Computed values

Within r2SCAN+rVV10, graphene-supported Zn_6 cluster (most stable isomer not lying flat on the surface) is found to have a d<sub>min</sub>(Zn-Zn) in the cluster of 2.54 Å, a minimum distance to surface C atoms of 3.29 Å, a net Bader charge of the cluster of 0.08 e, a net Hirshfeld spin moment of the cluster of 0.0 μB and a binding energy of the cluster to the surface, relative to the free cluster in the same frozen geometry (positive if bound) of 0.72 eV.